r2SCAN predicts that Zr3WN6 (space group Ia-3, #206) has a vertical energy gap from the conduction band edge to the next band up of 0.39 eV, a minimum energy spacing between the highest and second-highest valence bands near the band edge of 0.00 eV, a lowest hole effective mass in any crystal direction of 0.64 m_e, an effective hole mass mh* along the direction of largest mass of 0.64 m_e, a depth of the highest opposite-spin valence state below the valence band maximum of 0.00 eV and a vertical energy spacing from the valence band edge to the next band below of 0.00 eV.
r2SCAN predicts that La2MgSb2 (space group I4/mmm) has a shear elastic modulus of 31 GPa and an elastic modulus of 77 GPa.
r2SCAN gives PrMg2Cu9 (space group P63/mmc, #194) (remark: 4f moments left out) a total magnetic moment per atom of 0.00 μ_B/atom.
r2SCAN gives C15 LaMg2 a bulk modulus B of 37 GPa.